Computed values

crystal	space group	system	functional	remark	result	lab value
monoclinic CoPtTi2Si4	Pm, No. 6	-	MACE-MPA-0 (machine-learned potential)	doubtful: it relaxed to a cell whose proportions differ from the given one's by over 8%	formation energy per atom -0.50 eV/atom	-
trigonal ScInN2	P3m1, No. 156	-3.6% strain along [0001], no Poisson relaxation	r²SCAN+rVV10	-	calculated direct gap Eg,dir 1.232 eV	-
orthorhombic HgO	-	uniaxial strain ∥ [100]: -1.5%	r²SCAN+D3(BJ)	without LO-TO splitting	top zone-centre optical mode 576 1/cm	-
hexagonal HfV6P4	P-6m2, No. 187	keeping the HfCr6P4 lattice	LDA	-	near-Fermi-level density of states (DOS, window half-width ≈ 0.4 eV) 0.804 states/eV per atom	-
cubic Mn3Sn	Fm-3m, No. 225	uniaxial strain ∥ [001]: -1.5%	PBEsol+DMFT	not the ground state	max. long-lived d moment (PM state) 3.070 μ_B; maximum equal-time d-shell moment 3.335 μ_B	-
monoclinic HfTiCSi	Pm, No. 6	(100)-plane biaxial strain: +1%	PBEsol	-	atomic volume 14.0 A^3/atom	-
hexagonal BaCaNH	P63mc, No. 186	uniaxial strain ∥ [0001]: +2.4%	PBEsol	doubtful: two programs disagree under PBEsol	average electron effective mass 3.80 m0	-
In4Co	Ibam	-	r2SCAN	-	formation energy per atom 0.01 eV/atom	-
orthorhombic BaPdS2O	Cmcm, No. 63	-	MACE-MPA-0 (machine-learned potential)	without LO-TO splitting	top zone-centre optical mode 407 1/cm	-
rhombohedral BaCuZn2	R-3m, No. 166	-	vdW-DF-C09	-	near-Fermi-level density of states (DOS, window half-width ≈ 0.2 eV) 0.636 states/eV per atom; mean magnitude of the group velocity on the Fermi surface 5.219 10⁵ m/s; ΔE (vs. Cmcm phase) 8.73 meV per atom	-
monoclinic Cd3PCl3	Pm, No. 6	-	PBEsol+D3(BJ)	-	calculated direct gap Eg,dir 1.204 eV	-
monoclinic In4GaSb2As3	Cm, No. 8	under biaxial strain of +1% in the (100) plane, other dimensions fixed	r2SCAN	-	mean distance to the closest neighbouring atom 2.627 Å; smallest first-neighbour distance of antimony 2.674 Å; largest Sb–ligand distance in the first coordination shell 2.846 Å	-
YLuCr2O8	I-4m2	spins ferromagnetic	SCAN	-	calculated band-gap energy 0.00 eV	-
monoclinic Y3Lu3Ta2O14	C2, No. 5	-	r2SCAN	-	a 10.42 Å; unit cell dimension b 7.476 Å; c-axis lattice parameter 7.384 Å; D_calc 7.952 g/cc; mean distance to the closest neighbouring atom 2.085 Å; cell angle beta (conventional cell) 90.04 °	-
rhombohedral PbSnO3	R-3, No. 148	-	MACE-MPA-0 (machine-learned potential)	doubtful: it relaxed to a cell whose proportions differ from the given one's by over 8%	arithmetic mean of the Voigt and Reuss shear moduli 12.61 GPa; aggregate Young's modulus Y (VRH) 33.09 GPa; c11 119.0 GPa; c12 47.02 GPa; c13 9.97 GPa; c33 16.21 GPa	-
orthorhombic Hg4SSeTe2	Ama2, No. 40	-	HSE06	doubtful: it includes the strain energy of another functional's geometry	ΔE relative to the I-42m configuration -6.740 meV per atom	-
trigonal Sn2PtS3Se3	P3m1, No. 156	under biaxial strain of +1.6% in the (0001) plane, other dimensions fixed	LDA	-	calculated band-gap energy 0.18 eV	-
monoclinic VTeS	P2/m, No. 10	nonmagnetic calculation	HISS	doubtful: it includes the strain energy of another functional's geometry	energy relative to the solution obtained from ferromagnetic initial spins 856.6 meV per V atom	-
rhombohedral Fe2Co2Ni	R3m, No. 160	-	PBEsol	-	atomic volume 10.7 A^3/atom	-
tetragonal HfTa4W5	P4/mmm, No. 123	-	WC	-	near-Fermi-level density of states (DOS, window half-width ≈ 0.2 eV) 0.900 states/eV per atom	-
SiO2	P6222	-	GLLB-SC	-	average electron effective mass 0.57 m0	SiO2 (amorphous): electron mass 0.5 m_e (film, tunnelling effective mass, thermally grown thin oxide, Fowler-Nordheim tunnelling)
C15 TaCo2	-	-	PBEsol	-	formation energy per atom -0.26 eV/atom	-
cubic Ba2CdSeO6	Fm-3m, No. 225	-	TASK	-	reflectance at 589 nm 12.46 %; real part of the complex refractive index at 589 nm 2.078; extinction coefficient k at 589 nm 0.147; real part of the complex refractive index at 193 nm 2.206; extinction coefficient k at 193 nm 0.199	-
hexagonal Mo3Rh2Ni	P-6m2, No. 187	-	r2SCAN	-	near-Fermi-level density of states (DOS, window half-width ≈ 0.2 eV) 0.928 states/eV per atom; arithmetic mean of the Voigt and Reuss shear moduli 76.23 GPa; aggregate Young's modulus Y (VRH) 208.8 GPa; c11 347.4 GPa; c12 271.8 GPa; c13 173.4 GPa	-